{"compound": "MnMgO2", "space_group": "P2_1/m, #11", "method": "mBJ", "net magnetic moment μ [μB/atom]": 0.00}
{"compound": "CrTaTi4Ge4", "space_group": "P3m1, #156", "method": "GAM", "net magnetic moment μ [μB/atom]": 0.31}
{"compound": "Co7Mn", "space_group": "P-6m2, #187", "method": "HSEsol", "net magnetic moment μ [μB/atom]": 2.06}
{"compound": "Dy2MgS3", "space_group": "P-3m1, #164", "method": "HSE06 hybrid DFT", "net magnetic moment μ [μB/atom]": 1.37}
{"compound": "Pd3Ni2Co4", "space_group": "Immm, #71", "method": "DFT (PBEsol)", "net magnetic moment μ [μB/atom]": 1.04}
{"compound": "barium iron tantalate", "space_group": "P4/mmm, #123", "method": "TPSS", "remark": "not the ground state", "net magnetic moment μ [μB/atom]": 0.42}
{"compound": "AlPt4CoRu2", "space_group": "P4/mmm, #123", "method": "DFT-LDA", "remark": "not the ground state", "net magnetic moment μ [μB/atom]": 0.29}
{"compound": "Ni5Mn4", "space_group": "I4/mmm, #139", "system": "+3% equibiaxial strain in (001)", "method": "HSE06 hybrid DFT", "remark": "not the ground state", "net magnetic moment μ [μB/atom]": 2.08}
{"compound": "IrCs4S4", "space_group": "C2/m, #12", "method": "vdW-DF-cx", "remark": "not the ground state", "net magnetic moment μ [μB/atom]": 0.29}
{"compound": "Cu4Ti3", "space_group": "I4/mmm, #139", "system": "(001) in-plane biaxial strain of +2.4%, no out-of-plane cell relaxation", "method": "r2SCAN meta-GGA", "net magnetic moment μ [μB/atom]": 0.06}
{"compound": "Pb4Fe3O8I", "space_group": "P4/mmm", "system": "at 3 GPa", "method": "BEEF-vdW", "net magnetic moment μ [μB/atom]": 0.73}
{"compound": "Ta2WMoCo8", "space_group": "P3m1", "method": "optB88-vdW", "net magnetic moment μ [μB/atom]": 0.26}
{"compound": "InCrTe4", "space_group": "P2/m, #10", "system": "-3% strain applied along the [010] axis", "method": "DFT (PBEsol)", "net magnetic moment μ [μB/atom]": 0.00}
{"compound": "CoGaF6", "space_group": "R-3, #148", "system": "fixed CrCoF6 cell", "method": "DFT (PBEsol)", "net magnetic moment μ [μB/atom]": 0.50}
{"compound": "gadolinium orthovanadate", "space_group": "I4_1/amd, #141", "system": "+0.75% equibiaxial strain in (100)", "method": "HSE06 hybrid DFT", "net magnetic moment μ [μB/atom]": 1.17}
{"compound": "HfZrV2Se8", "space_group": "P2/m", "system": "at 1 GPa", "method": "OFR2", "net magnetic moment μ [μB/atom]": 0.19}